Computed values

Q: What does r2SCAN give for IrTa$_3$ (No. 223) (remark: without LO-TO splitting)?
A: The highest-frequency Γ mode without LO–TO splitting is 278 1/cm.

Task: estimate the rVV10 result for AlGaSnI6 (R3) (remark: without LO-TO splitting).
Answer: highest-frequency Γ mode without LO–TO splitting 348 1/cm

Task: estimate the rVV10 result for Th3Te3H3IBr2 (Cm) (remark: without LO-TO splitting).
Answer: highest-frequency Γ mode without LO–TO splitting 994 1/cm

Q: What does HISS give for Ga$_2$Zr (No. 191) (remark: without LO-TO splitting)?
A: The highest-frequency Γ mode without LO–TO splitting is 310 1/cm.